Simulation summary

BiMgIn2O6 [R3, rhombohedral] was studied in r²SCAN, where its mean Bader charge on bismuth atoms equals 2.15 e, its mean Bader charge on magnesium atoms equals 1.76 e, its mean Bader charge on indium atoms equals 1.94 e and its mean Bader charge on oxygen atoms equals -1.30 e.